Calculated properties

Crystal & Space group & Case & Theory & Remark & Result \\
\hline
(101) face of alpha-cristobalite SiO$_{2}$ carrying 4.9 hydroxyls per square nanometre as single silanols & - & C atom (in C3H9ClSbSiTe; bonded to 3 H and Si; one of 3 alike) of the adsorbed product of the step O-SbCl2* + Te(SiMe3)2 → O-SbCl(Te(SiMe3))* + SiMe3Cl (earlier: SbCl3 binds at O-H and loses Cl as HCl), adsorbed at a surface density of 0.61 × 10¹⁴ per cm² & r2SCAN ΔSCF on r2SCAN+rVV10 geometries & not checked against measurements; the product may have lower forms & initial-state part of the C 1s shift (relative to C bonded to 3 H and Si in gaseous Te(SiMe3)2) 0.18 eV \\
monoclinic HfO$_{2}$ & - & complex formed by W replacing Hf and S replacing O, charge -1, spin 3/2, on the O site with 3 Hf at a mean 2.08 Å, about C1 symmetry, nucleus: Hf with 7 O at 2.05 to 2.31 Å, 3.13 Å from the atom with the most spin & r2SCAN on HSE06 geometries & - & site spin magnetisation (Voronoi-cell integration) 0.008 electrons \\
non-crystalline Ga-Zn oxide of metal composition Ga:Zn = 5:1 & - & O atom (bonded to 2 Ga and 1 Zn at 1.82 to 2.06 Å), undefected host, quenched structure no. 3 & LAK on r2SCAN geometries & such values missed their lab check; a learned potential made the glass & ¹⁷O quadrupole coupling C_Q (eQV_zz/h) 5.14 MHz \\
clean h-La$_{2}$O$_{3}$(0001) surface & - & C atom (bonded to 2 H, C and S) of intact adsorbed EtSH, adsorbed at a surface density of 0.83 × 10¹⁴ per cm² & r2SCAN ΔSCF on r2SCAN+rVV10 geometries & not checked against measurements; at best metastable, as a reacted form is lower & initial-state part of the C 1s shift (relative to C bonded to 2 H, C and S in gaseous EtSH) 0.34 eV \\
the gas-phase oxygen transfer Ir(C2H4)(acac) + N2O → IrO(C2H4)(acac) + N2 & - & acac: acetylacetonate & ωB97X-D3(BJ) & - & new Ir–O bond length in the first product 1.75 Å; Mayer bond order (MBO) of the newly formed Ir–O bond in the first product 1.79; Hirshfeld partial charge on the Ir atom of the first product 0.31 e \\
amorphous In-Ga-Zn oxide (In:Ga:Zn = 2:1:2) & - & metal with a share of the trapped electrons at an O vacancy holding one H (charge -1; with two electrons trapped on metals) & HSE06 ΔSCF on r2SCAN geometries & not checked against measurements; a learned potential made the glass; without the cell's charged background, about 0.2 eV higher per unit of positive charge; most sites may ionize in a larger cell; some sites aren't minima in HSE06; some sites include a lasting rearrangement of the glass; most sites are probably less stable than at charge +1 & average Ga 2p binding energy shift for 8 sites occupied by Ga, with respect to the Ga average in the defect-free film -0.53 eV; Ga 2p CLS (min. of 8 Ga sites, site BE minus average Ga BE in the defect-free film) -0.75 eV; highest gallium 2p binding-energy shift among the 8 sites occupied by gallium, with that element's mean in the defect-free film taken as zero -0.33 eV; average In 3d binding energy shift for 28 sites occupied by In, with respect to the In average in the defect-free film -0.37 eV; In 3d CLS (min. of 28 In sites, site BE minus average In BE in the defect-free film) -0.90 eV; highest indium 3d binding-energy shift among the 28 sites occupied by indium, with that element's mean in the defect-free film taken as zero 0.08 eV \\
gaseous SiF2(OSiMe3) & - & name: difluoro(trimethylsiloxo)silicon & G0W0@ωB97X-D3(BJ)//ωB97X-D3(BJ) & not checked against measurements & negative of the energy of occupied level 13 relative to vacuum, counted from the highest, degenerate levels grouped 15.8 eV; negative of the energy of occupied level 14 relative to vacuum, counted from the highest, degenerate levels grouped 16.3 eV; negative of the energy of occupied level 15 relative to vacuum, counted from the highest, degenerate levels grouped 16.7 eV; negative of the energy of occupied level 16 relative to vacuum, counted from the highest, degenerate levels grouped 17.5 eV; negative of the energy of occupied level 17 relative to vacuum, counted from the highest, degenerate levels grouped 18.0 eV; negative of the energy of occupied level 18 relative to vacuum, counted from the highest, degenerate levels grouped 19.4 eV \\
cubic LiF & Fm-3m & under [100] uniaxial tensile stress & r²SCAN & not checked against measurements; in r2SCAN an instability sets in before the peak & engineering strain at the peak of the tensile stress–strain curve 17.5 % \\
adsorbate-free InP(111)A in its (2×2) phase & - & reaction H2S(g) → SH* + H* (dissociative adsorption; SH goes to the In atom and H to the P atom) at two bonded surface atoms (bare In and bare P), surface cell area 1.80 nm² & transition-state theory on rev-vdW-DF2//r2SCAN+rVV10 & r2SCAN+rVV10 missed its lab check on barriers & log₁₀ of the rate of crossing the barrier from the gas, per free site, in s⁻¹, at p = 1 Torr and T = 400 °C 2.1; log₁₀ of the rate of crossing the barrier from the gas, per free site, in s⁻¹, at p = 1 Torr and T = 550 °C 2.2; log₁₀ of the rate of crossing the barrier from the gas, per free site, in s⁻¹, at p = 1 Torr and T = 700 °C 2.4; log10 of the rate constant in s⁻¹ from the adsorbed state at 400 °C 9.2; log10 of the rate constant in s⁻¹ from the adsorbed state at 550 °C 9.7; log10 of the rate constant in s⁻¹ from the adsorbed state at 700 °C 10.0 \\
gaseous Ti(NMe2)3(SMe)⁺ & - & doublet, cation of: tris(dimethylamido)(methanethiolato)titanium & ωB97X-D3(BJ) & - & Hirshfeld charge on Ti 0.47 e; minimum Hirshfeld charge of any NMe2 ligand 0.07 e; max. Hirshfeld charge per NMe₂ ligand 0.39 e; Hirshfeld charge on the methanethiolate ligand -0.02 e; Hirshfeld spin population on the Ti atom -0.06; min. Hirshfeld spin pop., single NMe2 ligand 0.01 \\
Cu(CH3N(CH3)CH2C(CH3)O)(dmap) adsorbed on Al/Cu-terminated η2-CuAl(001) (axes b < c < a) & - & dmap: 1-dimethylamino-2-propoxide & rev-vdW-DF2 & this method missed its lab check & E$_{form}$ (ref. Cu(s), CH$_{4}$(g), H$_{2}$O(g), NH$_{3}$(g), H$_{2}$(g)) 6.40 eV \\
isolated Co adatom on Al(111) whose top layer contains Zr at a fraction of 1/4 & - & - & PBEsol & the same calculation in r2SCAN+rVV10 missed its lab check on metal adatoms; the adatom is metastable, as it's lower once it enters or rearranges the surface; functionals disagree on its spin; the added element's arrangement is assumed & E$_{ad}$, free-atom reference (negative for exothermic adsorption) -4.283 eV \\
zinc-blende Si$_{0.5}$Ge$_{0.5}$ & F-43m & Au replacing Si, ordered alloy, total magnetic moment 0 μB for q = -1 and 1 μB for q = -2 & HSE06 & the spin is unsure; the same atoms are lower as another defect; such barriers missed their lab check, and real ones can be far lower & electron capture barrier E$_{b}$ (classical, CCD, initial charge state q = -1) 0.00 eV; Marcus-theory energy barrier to electron capture, initial charge -1 0.00 eV; Marcus barrier for hole capture in charge state -2 1.87 eV \\
initially bare tetragonal SrTiO3(001), SrO-ended, after adsorbing 7.4 HF per nm² & - & 1.21 nm² cell & RPBE//r2SCAN+rVV10 & a rebuilt layer, which a real surface needn't reach & vacuum-level shift ΔE$_{vac}$ from the unmodified surface, with the slab-interior potential as reference 2.50 eV \\
interstitial hydrogen just below the aluminum-terminated (110) surface of Al$_{3}$Ti & - & weakest-bound H at 10.0 atoms/nm² (7/cell), most stable site at 2.15–5 Å depth, others still adsorbed & rev-vdW-DF2 & - & max. host atom displacement (combined effect of all H in the cell) 0.30 Å; host-lattice strain energy per cell due to all H atoms 0.64 eV \\
glassy Ga$_{2}$O$_{3}$ & - & reaction Ga-O + HBr → Ga-Br + H-O of one molecule with one Ga-O bond, attack on Ga bonded to 4 O, cleaving one typical 1.84 Å bond to O that links 3 Ga, at 114° and 114° to that bond & r2SCAN+rVV10 & this method missed its lab check on reaction energies; a learned potential made the glass; other bonds change too; the search is unsure in glasses with a metal; the molecule falls apart with no barrier; the attacked bond doesn't fully break; includes a lasting rearrangement of the glass & reaction energy relative to the gas-phase molecule and the pristine glass (negative = exothermic) 1.27 eV \\
SiH3SiH2SiH2 adsorbed on Si-terminated CoSi2(111) precovered with 2.7 Me-amd per nm² & - & 1.49 nm² cell, Me-amd: N,N'-dimethylacetamidinate & optB88-vdW//rev-vdW-DF2 & the same calculation in rev-vdW-DF2 missed its lab check on clean surfaces; the layer has a lower arrangement that the search missed & E$_{form}$ using SiH$_{4}$ gas and H$_{2}$ gas as references -1.00 eV \\
tetragonal NbAl$_{3}$ & I4/mmm & Na diffusion by exchange with a vacancy, occupying the Al lattice site, associated with a missing Al atom & r²SCAN & - & Bader charge on Na in the most stable configuration 0.70 e; local magnetic moment on Na in the most stable configuration 0 μB; defect relaxation volume in the ground state 4.9 Å³; closest Na-Nb contact in the lowest-energy structure 2.81 Å; closest Na-Al contact in the lowest-energy structure 2.87 Å \\
reaction H$_{2}$* + I* → HI* + H* on Si/Ti-terminated Ti$_{5}$Si$_{3}$(0001) & - & - & r2SCAN+rVV10//rev-vdW-DF2 & the same calculation in rev-vdW-DF2 missed its lab check; run without spin, with rev-vdW-DF2's change with spin added; the program warned about an electronic state; the barrier may be too low, as DFT didn't follow the whole path & activation energy relative to the separately adsorbed reactants 2.86 eV \\
4H-SiC & P63mc & B on C's site next to Sc on Si's site, 4H polytype, charge 0, on the C site with 4 Si at 1.88 to 1.90 Å and the Si site with 4 C at 1.88 to 1.89 Å, atom: B with 3 Si at 1.91 to 1.96 Å and 1 Sc at 2.22 Å, part of the defect & r2SCAN ΔSCF & such values missed their lab check, which had only other elements; less sure, as charge may have moved towards the hole & B 1s core-level binding energy shift relative to substitutional B on the Si site in charge state -1 -1.44 eV; core-hole screening contribution to the B 1s binding-energy shift with respect to substitutional B_Si with charge -1 -0.93 eV \\
amorphous InGaZnO4 (cooled at 270 K/ps) & - & O atom (of a hydroxyl; neighbours Zn at 2.05 Å (which has 4 O), In at 2.22 Å (5 O), In at 2.25 Å (6 O); H at 0.966 Å; 0.97 Å from the defect) at interstitial H (charge +1; as a hydroxyl; nearest metals Zn at 2.5 Å, In at 2.8 Å, In at 2.8 Å, Ga at 3.0 Å and In at 3.1 Å), 1 eV broadening, energy scale calibrated to ZnO's measured peak & r2SCAN with half a core hole & not checked against measurements; a learned potential made the glass & O K-edge absorption intensity at the top of peak 1 of 2 (as a cross section) 1.15 Mb; oxygen K-edge photoabsorption cross section at peak 2 of 2 0.95 Mb \\
anatase-type TiO$_{2}$ with Ti-site co-doping by 1 Sc and 1 P per 16 formula units & - & most stable configuration found, fully relaxed cell, P1 symmetry & r2SCAN+rVV10 & not checked against measurements & effective coordination number (ECoN) of Sc 4.8; maximum Sc displacement from the ideal position 0.20 Å; average P–ligand bond length 1.555 Å; minimum P bond distance d$_{min}$ 1.536 Å; effective coordination number (ECoN) of P 4; maximum P displacement from the ideal position 0.47 Å \\
a single Co adatom on Ru(0001) with Zr in a quarter of its top layer & - & - & transition-state theory on r2SCAN+rVV10 & not checked against measurements; the added element's arrangement is assumed & adatom hop rate per path along the easy diffusion direction at 25 °C 0.00025 s⁻¹; adatom hop rate per path along the easy diffusion direction at 100 °C 0.49 s⁻¹; adatom hop rate per path along the easy diffusion direction at 250 °C 2700 s⁻¹; adatom hop rate per path along the easy diffusion direction at 400 °C 320000 s⁻¹ \\
rhombohedral LaAlO3 & R-3c & vacancy of Al, net spin 0 μB at charge -1 and 1 μB at charge -2 & HSE06 & one charge is never the lowest (negative U); one vibration describes it poorly; from an extrapolated curve; such values missed their lab check & Huang–Rhys factor for lattice relaxation after the charge-state change -2 → -1, evaluated in charge state -1 24; Huang–Rhys factor for lattice relaxation after the charge-state change -1 → -2, evaluated in charge state -2 120 \\